Calculated properties

* hexagonal AlBN₂ (P6̄m2, no. 187): rVV10 (remark: doubtful) lattice constant c 6.539 Å
* InGa3O6 (Cm), +1.2% biaxial strain in the (100) plane: vdW-DF-C09 mean electron effective mass 0.16 electron masses
* SbF4I (P4/nmm): LAK (remark: doubtful: the gap is so narrow that the bands may be crossed or inverted) theoretical smallest direct gap 0.090 eV
* tetragonal Y₃Si₆N₁₁ (P4bm, no. 100), under 3 GPa: HSE06@PBE theoretical smallest direct gap 4.495 eV
* rhombohedral GeSi₉ (R3m, no. 160), (0001) in-plane biaxial strain of -1.5%: GFN1-xTB (tight binding) volume 22 Å³ per atom
* CsBa2AsCl2 (P-6m2), +1.5% uniaxial strain along [11-20]: MACE-MPA-0 (machine-learned potential) volume 40 Å³ per atom
* scheelite-type strontium tungstate, under 8 GPa: PBE lowest optical phonon at the zone centre (negative if imaginary) 69.43 cm⁻¹
* HfTi2VS8 (P2/m): PBEsol net magnetic moment 0.1 μB per atom